DFT results

When Pt₄SSe₆Te (Cm, monoclinic) is calculated with DFT-r2SCAN (remark: doubtful), the density of electronic states g(E) within roughly 0.4 eV on either side of the Fermi level is 0.205 states/eV per atom.
We ran EAM (force field) on the (010) surface of Co3NiCu3 (Imm2) (8.7 Å film) and found that its γ_surf is 1.8 J m-2.
When CoNi₄ (C2/m, monoclinic) is calculated with r2SCAN-L, the density of electronic states g(E) within roughly 0.2 eV on either side of the Fermi level is 1.204 states/eV per atom, the spin polarisation of the electronic states near the Fermi level is -75.26 % and the maximum local spin moment is 1.747 μB.
When a neutral N vacancy defect (site 3 of 4) in TaMo₄CN₄ (P3m1, trigonal) (vs. pure elements, 40 atoms/cell) is calculated with DFT-r2SCAN, the ΔEf is 1.2 eV.
When H6AlO4I (C2/c) is calculated with DFT (LDA), the calculated largest energy gap near the Fermi level is 4.961 eV and the calculated energy gap between occupied and unoccupied states is 4.961 eV.
When Rb on the Sr site in SrCuP (P6̄m2, hexagonal) (site fraction 1/8) is calculated with DFT-r2SCAN, the density of electronic states g(E) within roughly 0.4 eV on either side of the Fermi level is 0.162 states/eV per atom.
We ran DFT-r2SCAN on a neutral H interstitial in In5GaN6 (P2) (24-atom cell, from the pure elements) and found that its ΔEf is 1.1 eV.
We ran DFT-HSE06 on a thin (100)-oriented layer of RbCaSb (~11 Å thick, outermost Ca replaced by Sr) and found that its ionization potential is 3.2 eV.
We ran DFT-HSE06 on a (110)-oriented MgYNiCu surface (F4̄3m, cubic) (slab thickness = 11.4 Å) (remark: doubtful: it includes the strain energy of another functional's geometry) and found that its γ_surf is 1.1 J m-2.
When S on the Se site (next to 4 Rh) in MnRh₅Se₈ (I4̄m2, tetragonal) (site fraction 1/16) is calculated with DFT-PBEsol, the cell parameter a is 7.211 angstrom, the lattice parameter c is 10.23 angstrom, the mean distance between the dopant and its 4 nearest neighbours is 2.339 angstrom and the relative change in volume per atom is -1.025 %.
When Ca2RhPt3Sn4 (P-4m2) is calculated with HSEsol, the density of electronic states g(E) within roughly 0.4 eV on either side of the Fermi level is 0.363 states/eV per atom.
When NbTi2Si2C5 (P3m1) is calculated with HISS, the density of electronic states g(E) within roughly 0.4 eV on either side of the Fermi level is 0.249 states/eV per atom.
We ran DFT-PBEsol on Sb on the Co site in cubic Laves phase NbCo₂ (6.25% Sb doping) and found that its density of electronic states g(E) within roughly 0.4 eV on either side of the Fermi level is 1.432 states/eV per atom.
When SrAg₂GaS₄ (I4̄2m, tetragonal) is calculated with DFT-r2SCAN, the enthalpy of formation is -1.0 eV/atom.
We ran vdW-DF on MgCd₄HgTe₆ (Cm, monoclinic) and found that its calculated largest energy gap near the Fermi level is 0.724 eV and its calculated energy gap between occupied and unoccupied states is 0.724 eV.
We ran WC on WGe2 (Cmcm) and found that its density of electronic states g(E) within roughly 0.4 eV on either side of the Fermi level is 0.391 states/eV per atom.
When a (100)-oriented HfZrCoSi₂ surface (I4̄m2, tetragonal) (slab thickness = 3.8 Å) is calculated with DFT-HSE06 (remark: doubtful: it includes the strain energy of another functional's geometry), the γ_surf is 1.7 J m-2.
When a neutral Hf-on-Zn antisite (site 3 of 3) in Hf6CuZn5 (C2/m) (24-atom cell, from the pure elements) is calculated with DFT-r2SCAN, the ΔEf is 1.6 eV.
We ran DFT (LDA) on Sc₃RhIn₃Sn₂ (P31m, trigonal) and found that its density of electronic states g(E) within roughly 0.4 eV on either side of the Fermi level is 0.487 states/eV per atom.
When LiCo2IO6 (R3) is calculated with DFT-PBEsol, the cell parameter a is 5.133 angstrom, the lattice parameter c is 12.71 angstrom, the D_calc is 5.974 g/cm3, the average nearest-neighbor distance ⟨dNN⟩ is 1.933 angstrom and the Co–neighbour distance averaged over the 6 closest atoms is 1.912 angstrom.
When a (112̄0)-oriented SrCu₂Se₂ surface (P3̄m1, trigonal) (slab thickness = 10.3 Å) is calculated with rev-vdW-DF2, the CBM depth below vacuum is 3.3 eV.
We ran DFT-HSE06 on La on the Hf site (4-fold site) in Hf₃Ge₂ (P4/mbm, tetragonal) (site fraction 1/18) and found that its substitution energy E_sub is 2.2 eV.
When I substituting for Te (site 2 of 3) in Cd2Zn2SeTe3 (P3m1) (1 in 12) is calculated with SG4 (remark: doubtful: it includes the strain energy of another functional's geometry), the substitution energy E_sub is 0.5 eV.
We ran N12 on the (110) surface of TaRh8 (I4/mmm) (11.4 Å film) (remark: doubtful: it includes the strain energy of another functional's geometry) and found that its γ_surf is 2.4 J m-2.